{"formula": "HfZrO₄", "sg": "Pc", "case": "Al–Al defect pair (AlZr–AlHf), polar orthorhombic phase, Hf and Zr in alternate (001) planes, charge -1, spin 1/2, about C1 symmetry, nucleus: Hf with 7 O at 2.00 to 2.42 Å, 2.42 Å from the atom with the most spin", "xc": "PBEsol on HSE06 geometries", "remark": "this charge is never the stable one", "Voronoi spin population of the atom [electrons]": -0.006}
{"formula": "CF₂ adsorbed on fluorinated bixbyite Y₂O₃(111) with 9.3 F per nm²", "case": "coverage 0.52 per nm², reacted: split into CF (on O and Y) and F (on Y), 1 C-F bond opened", "xc": "RPBE-D3//r²SCAN+rVV10", "remark": "not checked against measurements; one of several forms of this termination; other products may be lower", "reactive chemisorption energy, gas-phase reference (negative = exothermic) [eV]": -1.80}
{"formula": "Ba₃Hf₂O₇ (Ruddlesden-Popper)", "case": "(001) film, ε_biax = -2%, Ccce", "xc": "r²SCAN+rVV10", "remark": "not checked against measurements; its symmetry isn't settled", "average Ba–ligand bond length [Å]": 2.865, "d_min of Ba bonds [Å]": 2.669, "Ba effective coordination number": 9.9, "maximum atomic displacement of Ba relative to its ideal position [Å]": 0.07, "average Hf–ligand bond length [Å]": 2.060, "d_min of Hf bonds [Å]": 2.039}
{"formula": "bare surface of noncrystalline InGaZnO₄", "case": "etch step F2(g) → F (on 1 O) + F (on 2 Zn) (F2 breaking its F-F bond), simulation cell of 1.16 nm²", "xc": "r²SCAN+rVV10", "remark": "a lower product lies off this path; one patch of a glass that a learned potential made", "theoretical electronic gap of the thin slab model with surface-bound products, counting surface states [eV]": 1.76}